| compound | space group | method | remark | top optical phonon [cm⁻¹] |
|---|---|---|---|---|
| ordered In₀.₁₂₅Ga₀.₅Al₀.₃₇₅P | R3m | DFT (r2SCAN) | without LO-TO splitting | 470 |